Ti3TaC2N2 in R-3m, neutral Ti-site vacancy (V_Ti) (next to 6 N), 32-atom cell, from the pure elements by DFT (PBEsol) -> formation enthalpy 4.3 eV
LaRuCoB2 in I-4m2, neutral B on the Ru site (B_Ru), 25-atom cell, from the pure elements by MACE-MPA-0 (machine-learned potential) -> formation enthalpy 2.0 eV